Simulation summary

We ran HSE06+BSE on AlB$_{4}$N$_{5}$ (I-4) and found that its RI at 589 nm (incl. excitons) is 2.137.